Computed values

With EAM (force field), we obtain for TaCoCuAl(110) [F-43m] (d_slab = 4.2 Å) a surface energy per unit area of 1.46 J m⁻².
With DFT (r2SCAN), we obtain for UCu2P2(11-20) [P-3m1] (d_slab = 7.7 Å) a computed band gap of 0.00 eV.
With DFT (PBEsol), we obtain for hexagonal Gd2O3 [P-3m1] a magnetic moment of 2.80 μ_B/atom.
With r2SCAN+rVV10, we obtain for Co6GaAl5(010) [Cmmm] (d_slab = 6.0 Å) a DOS near EF (about ±0.2 eV) of 0.773 states/eV per atom.
With PET-OMat-S (machine-learned potential), we obtain for Hf3Ni2Ge4 [C2/m] an incompressibility of 140 GPa.
Calculations on a neutral interstitial H atom (H_i) in rhombohedral ScF3 [R-3c] (Sc-rich limit, 32-atom supercell) with DFT (PBEsol) yield a defect formation energy of 2.31 eV.
With SG4, we obtain for SrAu2P [I-4m2] a DOS near EF (about ±0.4 eV) of 0.410 states/eV per atom.
Calculations on a substitutional Sn impurity at the Si site (Sn_Si) in V6RhSi [Pm-3] (1 out of 4) with SevenNet-0 (machine-learned potential) yield a substitution energy of 1.27 eV.
Calculations on AuCu4 [I4/m] with EAM (force field) yield an elastic constant C44 of 80.11 GPa, a polycrystalline Poisson's ratio ν (Hill average) of 0.387, an aggregate compressional wave velocity VP of 4.749 km/s, a polycrystalline transverse sound velocity of 2.043 km/s and an elastic Debye temperature θD of 294.3 K.
Calculations on Sb substituting for Bi in La4Bi2AsN2 [C2/m] (1 in 6) with PET-OMat-S (machine-learned potential) yield a substitution energy of -0.21 eV.
With DFT (PBEsol), we obtain for PdAu3Sn6(11-20) [P3m1] (d_slab = 4.5 Å) a computed band gap of 0.00 eV.
With DFT-LDA, we obtain for MoZnInF6 [P312] an average electron effective mass of 0.97 m_0.
With DFT-LDA, we obtain for Nb3WC4 [Fmm2] a DOS near EF (about ±0.4 eV) of 0.618 states/eV per atom.
With DFT (r2SCAN), we obtain for ordered Mo0.75W0.25Pt2 [Immm] a V/N of 15.4 Å³ per atom.
With DFT (r2SCAN), we obtain for Ti2In2N [C2/m] a V/N of 16.5 Å³ per atom.
Calculations on a (111) thin film of V (~8 Å thick) with hybrid DFT (HSE06) yield a computed band gap of 0.00 eV.
Calculations on a substitutional vanadium impurity at the W site in Mg3WN4 [Pmn2_1] (1 out of 4) with DFT (PBEsol) yield a computed largest spacing between adjacent energy levels near the Fermi level of 3.100 eV and a computed energy gap between occupied and unoccupied states of 0.000 eV.
With DFT (r2SCAN), we obtain for a substitutional S impurity at the P site (SP) (site 1 of 2) in In6P2As3Sb [P1] (1 out of 4) a computed energy gap between occupied and unoccupied states of 0.000 eV.
With DFT (r2SCAN), we obtain for Sc4Ta2B3C [P1] a DOS near EF (about ±0.4 eV) of 0.587 states/eV per atom, a GH of 70.14 GPa, a VRH Young's modulus of 174.4 GPa, a mixing enthalpy with respect to C2/c Sc2TaC2 and C2/c Sc2TaB2 of -2.459 meV atom⁻¹, a polycrystalline Poisson's ratio ν (Hill average) of 0.243 and an aggregate compressional wave velocity VP of 5.806 km/s.
Calculations on Mn substituting for Ti (site 1 of 2) in Zr2Ti4CrN7 [I4/mmm] (25% Mn) with DFT (r2SCAN) (remark: not the ground state) yield a DOS near EF (about ±0.4 eV) of 0.347 states/eV per atom, a spin polarization around the Fermi energy of 3.04 %, a net μ_spin per cell of 6.94 Bohr magnetons and a maximum spin magnetic moment on a single atom of 3.862 Bohr magnetons.
With HISS, we obtain for the (100) surface of CdHg2Zn2Se5 [I-4m2] (8.3 Å film) an electron affinity of 4.18 eV.
With hybrid DFT (HSE06), we obtain for Zr2NiCu(100) [P2_1/m] (d_slab = 9.9 Å) an E_vac − EF of 3.84 eV.
Calculations on Sr2Pd4P3(100) [I-4m2] (d_slab = 6.3 Å) with DFT (PBEsol) yield a surface energy per unit area of 1.23 J m⁻².
With DFT (r2SCAN), we obtain for F substituting for O (site 1 of 3) in keatite (SiO2) [P43212] (1 in 24) a net μ_spin per cell of 1 Bohr magnetons.
With DFT (PBEsol), we obtain for BaCaGa [P4/nmm] an incompressibility of 22 GPa.
Calculations on HfS2 [R-3m] with r2SCAN+D3(BJ) yield an average electron effective mass of 0.55 m_0.
With DFT (PBEsol), we obtain for a neutral Cs vacancy defect (VCs) (4-fold site) in Cs4ZnAs2 [R-3m] (28-atom simulation cell, with respect to the elemental phases) a defect formation energy of 1.64 eV.
Calculations on a substitutional Au impurity at the Mg site (AuMg) in ordered Mg0.25Zn0.75S [I-42m] (1 out of 4) with DFT (PBEsol) (remark: doubtful) yield a net μ_spin per cell of 0.329 Bohr magnetons and a maximum spin magnetic moment on a single atom of 0.083 Bohr magnetons.
With DFT (r2SCAN), we obtain for Mn2FeCoAl2 [P4mm] (remark: doubtful: the cell isn't fully relaxed) a DOS near EF (about ±0.4 eV) of 0.459 states/eV per atom, a spin polarization around the Fermi energy of -24.14 %, a maximum spin magnetic moment on a single atom of 3.611 Bohr magnetons and a mixing enthalpy with respect to P4/nmm MnFeAl and P4/nmm MnCoAl of -109.4 meV atom⁻¹.
With mBEEF, we obtain for a substitutional Ta impurity at the Cu site (TaCu) in Cu2Al3 [P-3m1] (1 out of 18) a DOS near EF (about ±0.4 eV) of 0.273 states/eV per atom.
Calculations on Pt3S2Se2Te2(010) [Cm] (d_slab = 5.8 Å) with hybrid DFT (HSE06) (remark: doubtful) yield an E_vac − EF of 5.13 eV.
With hybrid DFT (HSE06), we obtain for a substitutional Ta impurity at the Sc site (TaSc) (site 1 of 2) in Sc6SnSe5 [C2/m] (1 out of 24) a DOS near EF (about ±0.4 eV) of 0.401 states/eV per atom.